crystal, space group, theory, electronic permittivity by r2SCAN
ordered GaSb0.125As0.875, No. 216, r²SCAN, 12.45
CuHg2AlS4, No. 82, r²SCAN, 8.45
CuTaO3, No. 167, r²SCAN, 8.17
Y3ScO6, No. 206, r²SCAN, 3.89
tetragonal caesium azide, No. 140, r²SCAN, 2.54
MgCdTeS, R3m, r²SCAN, 5.54
Mg2CdZn2Te5, I-4m2, r²SCAN, 6.48
Sr4Ta6O19, No. 197, r²SCAN, 4.07
ScSbSe3, No. 160, r²SCAN, 12.13
Pb3TiO5, No. 25, r²SCAN, 6.10
Y4Ti3SnO14, No. 166, r²SCAN, 4.96
Mg3ZnSe4, P-43m, r²SCAN, 4.70